DFT results

r2SCAN predicts that an O atom (bonded to 2 In and 2 Zn at 1.97 to 2.21 Å) in a-InZnO (In:Zn = 5:1) (defect-free, melt-quenched sample 5) (remark: such values missed their lab check; a learned potential made the glass) has a quadrupole coupling C_Q of ¹⁷O of 1.76 MHz and a field-gradient asymmetry η of 0.69.